According to r²SCAN, the neutral point defect Ta_i in M'-yttrium tantalate (24-atom cell, chemical potentials of the pure elements) (remark: doubtful: it includes the strain energy of another functional's geometry) has a formation energy E_f of 5.29 eV.
At the PET-OMat-S (machine-learned potential) level, the neutral point defect V_Bi in a sheet of Bi2Sb2SeTe5 (20-atom cell, chemical potentials of the pure elements) shows a formation energy E_f of 1.66 eV.
At the DFT-LDA level, the neutral point defect V_Mo in tetragonal WMo (#123) ((001) biaxial strain ε = +0.75%, 32-atom cell, W-rich limit) (remark: doubtful: it includes the strain energy of another functional's geometry) shows a formation energy E_f of 3.95 eV.
According to PBE+D3(BJ), the neutral point defect V_Se (site 1 of 2) in ε-indium monoselenide (#187) (32-atom host supercell, Se-rich regime) has a formation energy E_f of 2.39 eV.
At the GGA-PBEsol level, the neutral point defect H_i in zirconium carbosulfide MAX phase (#194) (32-atom cell, chemical potentials of the pure elements) shows a formation energy E_f of 0.99 eV.
According to GGA-PBE, a neutral F interstitial in C (Fd-3m) (54-atom cell, from the pure elements) has a formation energy E_f of 12.42 eV.
At the DFT-LDA level, the neutral point defect V_Hf (next to 4 S and 2 Se) in a sheet of HfSSe (27-atom cell, chemical potentials of the pure elements) (remark: doubtful: it includes the strain energy of another functional's geometry) shows a formation energy E_f of 6.72 eV.
According to PET-MAD-S 1.6 (machine-learned potential), the neutral point defect V_Al (next to 10 Al and 1 Ru) in orthorhombic RuCoAl12 (#38) (28-atom cell, chemical potentials of the pure elements) has a formation energy E_f of 0.36 eV.